| Crystal | Space group | Functional | Energy separation ΔE to the next valence band [eV] |
|---|---|---|---|
| silver sulfate | Fd-3m | r²SCAN | 0.00 |